DFT results

r²SCAN predicts that LaAuAl4Si2 [R-3m] has a reflectivity (450 nm) of 49 %, a reflectivity (550 nm) of 50 %, a reflectivity (633 nm) of 50 % and a reflectivity (650 nm) of 49 %.
r²SCAN gives the La-Zn compound La$_{2}$Zn [C2/m] a reflectivity (450 nm) of 71 %, a reflectivity (550 nm) of 73 %, a reflectivity (633 nm) of 69 % and a reflectivity (650 nm) of 69 %.
r²SCAN gives the Hf-Ni-Cu compound Hf$_{2}$Ni$_{2}$Cu [Immm] a reflectivity (450 nm) of 55 %, a reflectivity (550 nm) of 53 %, a reflectivity (633 nm) of 58 % and a reflectivity (650 nm) of 59 %.
r²SCAN gives Y$_{2}$CoZnC (yttrium cobalt zinc carbide) [P4/mmm] a reflectivity (450 nm) of 50 %, a reflectivity (550 nm) of 51 %, a reflectivity (633 nm) of 47 % and a reflectivity (650 nm) of 48 %.